{"formula": "Sc4NbRh5", "sg": "P4/mmm", "xc": "DFT-r2SCAN", "C11 [GPa]": 216, "C12 [GPa]": 100, "C13 [GPa]": 144, "C33 [GPa]": 200, "C44 [GPa]": 60.2, "C66 [GPa]": 54.8}
{"formula": "magnesium iron fluoride MgFeF5", "sg": "P21/c, No. 14", "xc": "r²SCAN+U", "C46 [GPa]": 7.1}